DFT results

a free-standing (-111) film of 6 cation layers cut from monoclinic (P21/c) Hf0.5Zr0.5O2 (Hf and Zr in alternate planes, bare, doped with 2 Nd for Hf and 1 O vacancy per 44 Å² cell, dopants in the outermost cation layer) was studied in PBEsol on r²SCAN+rVV10 geometries (remark: not checked against measurements), where its Nd solution energy with hexagonal Nd<sub>2</sub>O<sub>3</sub> as source and monoclinic HfO<sub>2</sub> as sink equals -0.476 eV per Nd and its doping-induced change in the vacuum level difference (dopant-side surface minus opposite surface) equals -1.32 eV.